the RPA on the volume (on r2SCAN's orbitals) run on MnGeN2 (Pna21) finished: volume by the RPA = 12.02 Å³ per atom